Formula & Space group & System & Theory & Remark & Result \\
\hline
the Si vacancy on Si/W-terminated C11b WSi2(110) & - & ideal cut & PBEsol & not checked against measurements; this ideal face wouldn't be stable in equilibrium; may not be converged with the cell's size & effective formation energy at 300 °C relative to the stoichiometric bulk crystal 1.48 eV \\
moly disilicide (MoSi2) & I4/mmm, No. 139 & substitutional Si on the Mo sublattice paired with a single Mo vacancy & RPBE & the same calculation in r2SCAN missed its lab check on diffusion in compounds; may not be converged with the cell's size & effective formation energy at 300 °C and exact stoichiometry 5.39 eV \\